First-principles data

Within DFT (r2SCAN), Pb2Cd2S3Te [Pm] (+4.5% uniaxial strain along [010]) (remark: without LO-TO splitting) is found to have a highest zone-center phonon frequency of 286 cm-1. Al4HfTiO10 [Amm2] was studied in hybrid DFT (HSE06), where its calculated band gap equals 5.0 eV. Within GW (G0W0 from r2SCAN), MgCO₃ (magnesium carbonate) [#150] (+2% [0001] uniaxial strain) is found to have a calculated band gap of 8.4 eV. Within hybrid DFT (HSE06), LiMn₃S₄F₂ [#164] (+1% [112̄0] uniaxial strain) is found to have a calculated band gap of 0.0 eV. Within sX-LDA, Zn₂HgAsI₃ [#6] ((010) biaxial strain, ε = +0.8%) is found to have a calculated smallest direct gap of 1.320 eV. MgSc₂GeO₆ [#164] ((0001) biaxial strain, ε = -0.8%) was studied in DFT (PBEsol) (remark: without LO-TO splitting), where its highest zone-center phonon frequency equals 777 cm-1. Cs₅AgI₄ [#139] was studied in PET-MAD-S 1.6 (machine-learned potential), where its lowest optical phonon at the zone centre (negative if imaginary) equals 11.50 cm⁻¹. Sc4Mn5RuSn2 [C2/m] was studied in DFT (r2SCAN), where its net magnetic moment equals 1.4 μB/atom. Within DFT (PBEsol), PtSi₂ [#58] is found to have a formation energy of -0.5 eV/atom. Within DFT (r2SCAN), Ni₂CuAl₅ [#6] is found to have a lattice constant a of 4.399 Å, a lattice constant b of 2.853 Å, a lattice constant c of 8.696 Å, a density of 4.963 g/cm³, a mean distance to the nearest neighbour of 2.475 Å and a β of the conventional cell of 104.5 °. L13 Pt₃Cu was studied in DFT (PBEsol), where its electron-phonon coupling constant λ equals 0.258 and its electrons' mean free path at 300 K equals 11.76 nm. CsCd₄Bi₃ [#123] was studied in hybrid DFT (HSE06), where its formation energy equals -0.2 eV/atom.